First-principles data

With DFT-r2SCAN, we obtain for polar orthorhombic (Pca21) ZrO2 with Al on 6.25% of the cation sites, compensating vacancies on 1.56% of the O sites and uncompensated vacancies on 3.12% of the O sites (stress-free, one quasi-random Zr30Al2O61 cell, uniform polarization reversal with oxygen crossing the cation planes, through Pbcm) (remark: the same calculation in r2SCAN+rVV10 missed its lab check; real films switch at far lower fields) an intrinsic coercive field from the maximum slope of the switching path, forward of 17.5 MV/cm and an intrinsic coercive field from max. dE/dP along the path, backward switching of 13.3 MV/cm.

With DFT-PBEsol, we obtain for wurtzite-structure GaN with 16.7% of its cation sites occupied by Y ((0001) film at -1% biaxial strain, one quasi-random Ga40Y8N48 cell, uniform polarization reversal through the layered hexagonal structure) (remark: the same calculation in r2SCAN+rVV10 missed its lab check; real films switch at far lower fields) an intrinsic coercive field from the maximum slope of the switching path, forward of 37.7 MV/cm and an intrinsic coercive field from max. dE/dP along the path, backward switching of 37.7 MV/cm.

Calculations on wurtzite GaN with Lu on 16.7% of the cation sites ((0001) film at 0% biaxial strain, one quasi-random Ga40Lu8N48 cell, uniform polarization reversal through the layered hexagonal structure) with r2SCAN+rVV10 (remark: this method missed its lab check; real films switch at far lower fields) yield an intrinsic coercive field from the maximum slope of the switching path, forward of 36.8 MV/cm and an intrinsic coercive field from max. dE/dP along the path, backward switching of 37.2 MV/cm.

Calculations on wurtzite-structure AlN with 41.7% of its cation sites occupied by Gd (stress-free, one quasi-random Al28Gd20N48 cell, uniform polarization reversal through the layered hexagonal structure) with DFT-r2SCAN (remark: the same calculation in r2SCAN+rVV10 missed its lab check; real films switch at far lower fields) yield an intrinsic coercive field from the maximum slope of the switching path, forward of 20.6 MV/cm and an intrinsic coercive field from max. dE/dP along the path, backward switching of 23.2 MV/cm.

Calculations on polar orthorhombic (Pca21) ZrO₂ with Sc on 6.25% of the cation sites and compensating vacancies on 1.56% of the O sites ((001) film at +2% biaxial strain, one quasi-random Zr30Sc2O63 cell, uniform polarization reversal through the tetragonal structure) with r2SCAN+rVV10 (remark: this method missed its lab check; the tetragonal structure is no minimum here, so the path may pass by others; real films switch at far lower fields) yield an intrinsic coercive field from the maximum slope of the switching path, forward of 8.1 MV/cm and an intrinsic coercive field from max. dE/dP along the path, backward switching of 7.0 MV/cm.

With DFT-r2SCAN, we obtain for hexagonal wurtzite AlN having Zn on 6.25% of its cation sites and compensating vacancies on 2.08% of its N sites (stress-free, one quasi-random Al45Zn3N47 cell, uniform polarization reversal through the layered hexagonal structure) (remark: the same calculation in r2SCAN+rVV10 missed its lab check; real films switch at far lower fields) an intrinsic coercive field from the maximum slope of the switching path, forward of 29.6 MV/cm and an intrinsic coercive field from max. dE/dP along the path, backward switching of 29.4 MV/cm.

Calculations on wurtzite AlN with Sc on 25% of the cation sites ((0001) film at -1% biaxial strain, one quasi-random Al36Sc12N48 cell, uniform polarization reversal through the layered hexagonal structure) with DFT-r2SCAN (remark: the same calculation in r2SCAN+rVV10 missed its lab check; real films switch at far lower fields) yield an intrinsic coercive field from the maximum slope of the switching path, forward of 31.6 MV/cm and an intrinsic coercive field from max. dE/dP along the path, backward switching of 31.1 MV/cm.

With DFT (LDA), we obtain for polar orthorhombic (Pca21) ZrO2 with Mn on 3.12% of the cation sites and compensating vacancies on 1.56% of the O sites (stress-free, one quasi-random Zr31MnO63 cell, uniform polarization reversal with the polar and spacer layers swapping roles) (remark: the same calculation in r2SCAN+rVV10 missed its lab check; real films switch at far lower fields) an intrinsic coercive field from the maximum slope of the switching path, forward of 9.0 MV/cm and an intrinsic coercive field from max. dE/dP along the path, backward switching of 7.1 MV/cm.